PdTcO$_5$ (space group #1) was studied in r2SCAN+rVV10, where its first-neighbor distance r(Tc–O) equals 1.68 angstrom and its first-neighbor distance r(Pd–O) equals 1.87 angstrom.
Within r2SCAN+rVV10, HfZr$_2$Bi$_3$ (space group #63) is found to have a first-neighbor distance r(Hf–Bi) of 2.89 angstrom and a first-neighbor distance r(Zr–Bi) of 3.02 angstrom.
Within r2SCAN+rVV10, CoPt$_2$Te$_6$ (space group #12) is found to have a number of 3d electrons per cobalt atom in filled states of 8.0, a band center ε_3d − E$_F$ of occupied Co states of -1.58 eV, a number of 5d electrons per platinum atom in filled states of 8.8, a band center ε_5d − E$_F$ of occupied Pt states of -4.15 eV, a number of 5s electrons per tellurium atom in filled states of 1.9 and a band center ε_5s − E$_F$ of occupied Te states of -11.58 eV.
K$_3$Mn$_2$I$_2$Cl$_5$ (space group #139) was studied in r2SCAN+U+rVV10, where its E$_f$ equals -1.78 eV atom⁻¹.
Within HSE06, RbLiTeO$_4$ (space group #82) is found to have a calculated band-gap energy of 4.96 eV.
Within r²SCAN, Sc$_4$ZrCo$_5$ (space group #123) is found to have a CIELAB lightness L* of 74, an a* coordinate in CIELAB color space of -2, a b* of -4 and a C* value in CIELAB color space of 5.
Within r²SCAN, Ca$_2$AgZn (space group #11) is found to have an imaginary part of the interband dielectric function at 3 eV of 3.2 and an imaginary part of the interband dielectric function at 5 eV of 2.3.
Y$_2$Pt$_4$Ga$_3$Sn (space group #115) was studied in r²SCAN, where its worst-axis ρ$_{0λ}$ equals 28.9 ×10⁻¹⁶ Ω m².
Within r2SCAN+rVV10 shifted to the HSE06 gap, C10H17N3O5S (space group P21) is found to have a refractive index at 589 nm for light polarized at 43° to a of 1.80, a n (E ∥ b, λ = 589 nm) of 1.89 and a 589 nm refractive index for polarization 35° off the c-axis of 2.16.
Within r²SCAN, Sr$_2$Mg$_3$Au$_6$ (space group #167) is found to have a principal component of the electric field gradient at the strontium site of 2.70 ×10²¹ V/m², a strontium electric field gradient (EFG) asymmetry parameter of 0.00, a size of the Sr NMR quadrupolar coupling C$_Q$ of 19.9 MHz, a highest nuclear quadrupole resonance frequency of strontium of 3.31 MHz, a principal component of the electric field gradient at the magnesium site of 1.55 ×10²¹ V/m² and a magnesium electric field gradient (EFG) asymmetry parameter of 0.83.
Within r2SCAN+rVV10, Np(HPO$_3$)$_2$ (space group #12) is found to have a first-neighbor distance r(H–P) of 1.40 angstrom, a first-neighbor distance r(P–O) of 1.52 angstrom and a first-neighbor distance r(Np–O) of 2.22 angstrom.
Ti$_2$VIn (space group #123) was studied in r²SCAN, where its interband ε$_2$ averaged over 800–2500 nm equals 29.
Within r²SCAN, Ta4AuC2As (space group P-6m2) (remark: metallic, and in good metals electrons carry most of the heat) is found to have an electronic heat conductivity λ$_e$ at 300 K by the Wiedemann–Franz–Lorenz law of 25 W/m·K, a B/G of 1.94, a longitudinal sound velocity of 5.17 km s⁻¹, a transverse elastic wave velocity v$_t$ of 2.86 km s⁻¹, a Debye velocity of 3.19 km s⁻¹, a T$_D$ of 389 K and a κ$_L$,min of 1.0 W/m·K.
Within r2SCAN shifted to the HSE06 gap, Ag$_3$SeF (space group #146) is found to have a calculated offset of the absorption onset above the band gap of 0.37 eV, a direct absorption edge (α = 10 μm⁻¹) of 1.99 eV, a coefficient of direct absorption for 589 nm light of 11 per μm and an ideal solar cell efficiency η (thickness L = 0.5 μm, direct absorption) of 21.8 %.
Na$_3$RhH$_4$ (space group #63) was studied in r²SCAN, where its principal component of the electric field gradient at the rhodium site equals 18.6 ×10²¹ V/m² and its rhodium electric field gradient (EFG) asymmetry parameter equals 0.04.
TiNbAlC (space group P-3m1) was studied in r²SCAN, where its imaginary part of the interband dielectric function at 3 eV equals 15 and its imaginary part of the interband dielectric function at 5 eV equals 14.